Simulation summary

Ba2YCu2InO7 (space group P4/mmm)
functional: r2SCAN+U
average Bader volume per Ba atom: 22.0 Å3
average Bader volume per Y atom: 11.7 Å3
average Bader volume per Cu atom: 10.0 Å3
average Bader volume per In atom: 15.7 Å3
average Bader volume per O atom: 13.3 Å3

C8H24AlGe2P (space group P-1)
functional: r2SCAN+rVV10
average Bader volume per Al atom: 5.7 Å3
average Bader volume per Ge atom: 13.1 Å3
average Bader volume per C atom: 14.0 Å3
average Bader volume per P atom: 31.6 Å3
average Bader volume per H atom: 7.3 Å3

MoRhTaTi (space group F-43m)
functional: DFT (r2SCAN)
average Bader volume per Ti atom: 9.6 Å3
average Bader volume per Ta atom: 14.7 Å3
average Bader volume per Mo atom: 18.3 Å3
average Bader volume per Rh atom: 19.8 Å3

CrOSe (space group C2/m)
functional: DFT (r2SCAN)
average Bader volume per Cr atom: 9.2 Å3
average Bader volume per O atom: 11.9 Å3
average Bader volume per Se atom: 25.6 Å3